With ωB97X-D3(BJ), we obtain for gaseous HfCp(OH)3⁺ (doublet, cation of: (cyclopentadienyl)trihydroxohafnium) a zero point energy (ZPE) of 3.271 eV.